Calculated properties

MgxZn1−xSiN2 (x = 0.25) in No. 33, chemically disordered alloy
functional: DFT-r2SCAN
ΔE_mix: -0.7 meV per atom
enthalpic interaction parameter: -0.015 eV per shared site
calculated density: 4.46 g/cm^3
excess volume relative to Vegard's law: 0.0 %